DFT results

HF-adsorbed a-HfO2 (5.0 HF/nm², initially bare surface), in-plane supercell area: 1.20 nm2; r²SCAN+rVV10 (remark: a rebuilt layer, which a real surface needn't reach; from a provisional projection; one patch of a glass that a learned potential made); pre-modification mean ICOHP of the back bonds to Hf that survive, at surface O that becomes bonded to 1 added H -6.20 eV; ⟨ICOHP⟩ of intact O–Hf backbonds, after modification, surface O with 1 added H -3.95 eV